r2SCAN predicts that monoclinic Hf5ScC6 in C2/m, monoclinic has a lattice constant a of 5.691 angstrom, a unit cell dimension b of 9.847 angstrom, a lattice parameter c of 5.682 angstrom, a density of 11.17 g/cm3, a mean nearest-neighbour (NN) spacing of 2.307 angstrom and an angle between the a and c axes of the conventional cell of 109.5 °.